| formula | symmetry | system | functional | remark | result |
|---|---|---|---|---|---|
| tetragonal ZnMgCa2Cs4As4 | I-42m | - | r2SCAN | doubtful | orientationally averaged effective hole mass (harmonic average) 1.083 m_e |
| cubic BiAlBa2O6 | Fm-3m | - | TASK | doubtful | orientationally averaged effective hole mass (harmonic average) 1.032 m_e |
| tetragonal GaInCdTe4 | I-4 | - | PBEsol | - | orientationally averaged effective hole mass (harmonic average) 0.180 m_e; arithmetic mean of the Voigt and Reuss shear moduli 16.43 GPa; VRH Young's modulus 41.46 GPa; elastic stiffness coefficient c11 42.87 GPa; elastic stiffness coefficient c12 23.09 GPa |
| rhombohedral CuLiSc2O4 | R-3m | 1/1 SL | TASK | doubtful | orientationally averaged effective hole mass (harmonic average) 5.670 m_e |
| trigonal AgYSe2 | P-3m1 | - | LDA | - | orientationally averaged effective hole mass (harmonic average) 0.261 m_e; arithmetic mean of the Voigt and Reuss shear moduli 27.58 GPa; VRH Young's modulus 73.92 GPa; elastic stiffness coefficient c11 118.4 GPa; elastic stiffness coefficient c12 53.85 GPa |
| monoclinic Bi3AuO6 | P2/m | - | PBEsol+U | doubtful | orientationally averaged effective hole mass (harmonic average) 1.369 m_e |
| monoclinic Bi2TlAg3O6 | C2/m | - | r2SCAN | - | orientationally averaged effective hole mass (harmonic average) 1.648 m_e; highest zone-center phonon frequency of the computed cell 545.6 1/cm |
| orthorhombic Cd3Be2STe4 | Imm2 | - | optB86b-vdW | - | orientationally averaged effective hole mass (harmonic average) 0.454 m_e |
| tetragonal YMgNO | P4/mmm | - | AM05 | doubtful | orientationally averaged effective hole mass (harmonic average) 0.309 m_e |
| tetragonal CdAu2I4 | I-42m | - | PBEsol | - | orientationally averaged effective hole mass (harmonic average) 0.318 m_e; arithmetic mean of the Voigt and Reuss shear moduli 6.45 GPa; VRH Young's modulus 17.10 GPa; elastic stiffness coefficient c11 22.39 GPa; elastic stiffness coefficient c12 14.29 GPa |
| rhombohedral InSc3O6 | R-3 | - | TM | doubtful | orientationally averaged effective hole mass (harmonic average) 2.552 m_e |
| PbCd4S3Se2 | C2/m | - | r2SCAN | - | orientationally averaged effective hole mass (harmonic average) 0.404 m_e |
| cubic AuYSr2O6 | Fm-3m | - | optPBE-vdW | doubtful | orientationally averaged effective hole mass (harmonic average) 2.363 m_e |
| rhombohedral In2Y2BN5 | R-3m | - | r2SCAN | - | orientationally averaged effective hole mass (harmonic average) 0.671 m_e |
| orthorhombic Hf2SiGeO8 | C222 | - | r2SCAN+D3(BJ) | doubtful | orientationally averaged effective hole mass (harmonic average) 4.913 m_e |
| scheelite-type yttrium orthoarsenate | I4_1/a | - | PBEsol | - | orientationally averaged effective hole mass (harmonic average) 1.743 m_e; arithmetic mean of the Voigt and Reuss shear moduli 73.14 GPa; VRH Young's modulus 189.8 GPa; elastic stiffness coefficient c11 271.4 GPa; elastic stiffness coefficient c12 129.6 GPa |
| Ce3Tl3Se2STe3 | Cm | - | HSE06 | - | orientationally averaged effective hole mass (harmonic average) 0.311 m_e; highest spin moment of any atom 0.989 μ_B |
| cubic potassium hexaiodotellurate(IV) (K2TeI6) | Fm-3m | - | r2SCAN+D3(BJ)-ATM | doubtful | orientationally averaged effective hole mass (harmonic average) 0.812 m_e |
| monoclinic PbGe2Br6 | C2/m | - | EV93 | doubtful | orientationally averaged effective hole mass (harmonic average) 1.213 m_e |
| orthorhombic Mg2Sn2S3Se | Pmm2 | - | r2SCAN+SOC | doubtful | orientationally averaged effective hole mass (harmonic average) 0.508 m_e |
| monoclinic NbOClBr2 | C2 | - | PBEsol | - | orientationally averaged effective hole mass (harmonic average) 2.092 m_e |
| monoclinic MoBa3S6 | C2/m | - | MGGAC | doubtful | orientationally averaged effective hole mass (harmonic average) 1.076 m_e |
| monoclinic AcLaLi4KCsAs4 | Cm | - | LDA | - | orientationally averaged effective hole mass (harmonic average) 0.349 m_e |
| orthorhombic Ca2AsN3 | Cmc2_1 | - | r2SCAN | - | orientationally averaged effective hole mass (harmonic average) 2.648 m_e; highest zone-center phonon frequency of the computed cell 814.9 1/cm |
| cubic TlIrHfMg | F-43m | - | WC | - | orientationally averaged effective hole mass (harmonic average) 0.465 m_e |
| InGa2Al2N5 | I-4m2 | - | r2SCAN | doubtful | orientationally averaged effective hole mass (harmonic average) 0.562 m_e |
| orthorhombic scandium orthovanadate (ScVO4) | Cmcm | - | GAM | doubtful | orientationally averaged effective hole mass (harmonic average) 2.442 m_e |
| tetragonal Ca2OTe | I-42d | - | TM | - | orientationally averaged effective hole mass (harmonic average) 1.842 m_e |
| tetragonal CdBeGeS4 | I-4 | - | HSE06 | - | orientationally averaged effective hole mass (harmonic average) 0.559 m_e |
| AlB3SbAs3 | Cm | - | optB86b-vdW | - | orientationally averaged effective hole mass (harmonic average) 0.218 m_e |
| tetragonal TlLi2SbO4 | I-42m | - | r2SCAN | - | orientationally averaged effective hole mass (harmonic average) 1.286 m_e |
| rhombohedral Na2RbAs | R-3m | - | r2SCAN | - | orientationally averaged effective hole mass (harmonic average) 0.286 m_e |